Simulation summary

Formula  Space group  Theory  Result
CaLa2Au3  P4/mmm  r²SCAN  5d-projected electron count per La site in the occupied bands 2.3; centre of gravity of the occupied La 5d states with respect to the Fermi energy -2.46 eV; 4f-projected electron count per La site in the occupied bands 0.2; centre of gravity of the occupied La 4f states with respect to the Fermi energy -2.20 eV; 5d-projected electron count per Au site in the occupied bands 9.6; centre of gravity of the occupied Au 5d states with respect to the Fermi energy -4.80 eV
K3LaY2Te6  C2/m  r2SCAN+rVV10  3p-projected electron count per K site in the occupied bands 6.0; K 3p-band center vs. VBM (occupied states) -13.63 eV; 5d-projected electron count per La site in the occupied bands 1.8; 4f-projected electron count per La site in the occupied bands 0.2; La 4f-band center vs. VBM (occupied states) -0.91 eV; 4d-projected electron count per Y site in the occupied bands 1.8
NiRhAs  P4/nmm  r²SCAN  3d-projected electron count per Ni site in the occupied bands 8.9; centre of gravity of the occupied Ni 3d states with respect to the Fermi energy -2.32 eV; 4d-projected electron count per Rh site in the occupied bands 8.3; centre of gravity of the occupied Rh 4d states with respect to the Fermi energy -2.71 eV; 4s-projected electron count per As site in the occupied bands 1.6; centre of gravity of the occupied As 4s states with respect to the Fermi energy -13.00 eV
C13H14OS  P-1  r2SCAN+rVV10  3p-projected electron count per S site in the occupied bands 4.3; S 3p-band center vs. VBM (occupied states) -1.26 eV
Sc2Mo3Si4  Pnma  r²SCAN  3d-projected electron count per Sc site in the occupied bands 2.0; centre of gravity of the occupied Sc 3d states with respect to the Fermi energy -2.46 eV; 4d-projected electron count per Mo site in the occupied bands 5.5; centre of gravity of the occupied Mo 4d states with respect to the Fermi energy -2.73 eV; 3p-projected electron count per Si site in the occupied bands 2.8; centre of gravity of the occupied Si 3p states with respect to the Fermi energy -3.74 eV
LaAl2 (lanthanum dialuminide)  Imma  r²SCAN  5d-projected electron count per La site in the occupied bands 2.3; centre of gravity of the occupied La 5d states with respect to the Fermi energy -1.96 eV; 4f-projected electron count per La site in the occupied bands 0.1; centre of gravity of the occupied La 4f states with respect to the Fermi energy -1.53 eV; 3p-projected electron count per Al site in the occupied bands 2.1; centre of gravity of the occupied Al 3p states with respect to the Fermi energy -2.49 eV
La3Y5O12  P1  r²SCAN  5d-projected electron count per La site in the occupied bands 1.2; La 5d-band center vs. VBM (occupied states) -1.87 eV; 4f-projected electron count per La site in the occupied bands 0.2; La 4f-band center vs. VBM (occupied states) -0.97 eV; 4d-projected electron count per Y site in the occupied bands 1.2; Y 4d-band center vs. VBM (occupied states) -1.85 eV
Cs2Cu2PdBr6  C2/m  r2SCAN+rVV10  4p-projected electron count per Br site in the occupied bands 5.5; Br 4p-band center vs. VBM (occupied states) -2.99 eV
Sr3Au2Zn2P4  P-3m1  r²SCAN  5d-projected electron count per Au site in the occupied bands 9.7; centre of gravity of the occupied Au 5d states with respect to the Fermi energy -5.81 eV; 3d-projected electron count per Zn site in the occupied bands 10; centre of gravity of the occupied Zn 3d states with respect to the Fermi energy -8.20 eV; 3p-projected electron count per P site in the occupied bands 4.6; centre of gravity of the occupied P 3p states with respect to the Fermi energy -3.64 eV
Er3SiO4(SeO3)2F  Pnna  r²SCAN  5d-projected electron count per Er site in the occupied bands 1.1; Er 5d-band center vs. VBM (occupied states) -3.05 eV; 3p-projected electron count per Si site in the occupied bands 0.9; Si 3p-band center vs. VBM (occupied states) -3.53 eV; 4p-projected electron count per Se site in the occupied bands 2.1; Se 4p-band center vs. VBM (occupied states) -4.78 eV
Ba6P2I3Cl  C2/m  r2SCAN+rVV10  5p-projected electron count per Ba site in the occupied bands 6.0; centre of gravity of the occupied Ba 5p states with respect to the Fermi energy -14.75 eV; 3p-projected electron count per P site in the occupied bands 5.0; centre of gravity of the occupied P 3p states with respect to the Fermi energy -2.30 eV; 5p-projected electron count per I site in the occupied bands 5.7; centre of gravity of the occupied I 5p states with respect to the Fermi energy -5.46 eV
C13H14N2O3S  P-1  r2SCAN+rVV10  2p-projected electron count per C site in the occupied bands 2.7; C 2p-band center vs. VBM (occupied states) -5.06 eV; 1s-projected electron count per H site in the occupied bands 0.7; H 1s-band center vs. VBM (occupied states) -5.84 eV; 2p-projected electron count per O site in the occupied bands 4.4; O 2p-band center vs. VBM (occupied states) -3.94 eV
Sc2CHF  P3m1  r²SCAN  3d-projected electron count per Sc site in the occupied bands 1.6; Sc 3d-band center vs. VBM (occupied states) -2.22 eV; 2p-projected electron count per C site in the occupied bands 3.5; C 2p-band center vs. VBM (occupied states) -0.93 eV; 1s-projected electron count per H site in the occupied bands 1.3; H 1s-band center vs. VBM (occupied states) -3.21 eV
TlBiHg2Br4  Cm  r2SCAN+rVV10  5d-projected electron count per Hg site in the occupied bands 10; Hg 5d-band center vs. VBM (occupied states) -5.80 eV; 4p-projected electron count per Br site in the occupied bands 5.4; Br 4p-band center vs. VBM (occupied states) -2.84 eV
VWPt2  Cmmm  r²SCAN  3d-projected electron count per V site in the occupied bands 3.9; centre of gravity of the occupied V 3d states with respect to the Fermi energy -1.90 eV; 5d-projected electron count per W site in the occupied bands 5.0; centre of gravity of the occupied W 5d states with respect to the Fermi energy -3.16 eV; 5d-projected electron count per Pt site in the occupied bands 8.8; centre of gravity of the occupied Pt 5d states with respect to the Fermi energy -4.55 eV
AuSeO3  P-1  r2SCAN+rVV10  5d-projected electron count per Au site in the occupied bands 9.1; Au 5d-band center vs. VBM (occupied states) -3.50 eV; 4p-projected electron count per Se site in the occupied bands 2.0; Se 4p-band center vs. VBM (occupied states) -6.07 eV; 2p-projected electron count per O site in the occupied bands 4.7; O 2p-band center vs. VBM (occupied states) -4.29 eV